Crystal  Space group  System  Functional  Length of lattice vector a [Å]  Length of lattice vector b [Å]  Lattice parameter c [Å]
TiTaNbC3  Cm  under +0.75% of biaxial strain in the (10-10) plane  LDA  5.337  3.119  7.608